Simulation summary

Task: estimate the EAM (force field) result for FePtPdNi (Pmm2) (-2.4% biaxial strain in the (100) plane).
Answer: strain energy E_s 8.553 meV per atom and mean in-plane normal stress in the tension-positive convention -4.680 GPa

Q: What does GFN1-xTB (tight binding) give for intermetallic AgCu8 (P-31m, no. 162) (uniaxial [1-100] strain of +0.5%)?
A: The strain energy E_s is 0.099 meV per atom and the uniaxial tensile stress (negative in compression) is 0.306 GPa.

Q: What does SevenNet-l3i5 (machine-learned potential) give for the strontium rhodium cadmium nitride Sr2RhCdN (P4/mmm, no. 123) (uniaxial [001] strain of -2%)?
A: The strain energy E_s is 3.197 meV per atom and the uniaxial tensile stress (negative in compression) is -2.281 GPa.

Q: What does r²SCAN give for As6 Ga1 In6 Sb1 (R3m, no. 160) (+1.2% (0001) biaxial strain)?
A: The strain energy E_s is 2.894 meV per atom and the mean in-plane normal stress in the tension-positive convention is 1.353 GPa.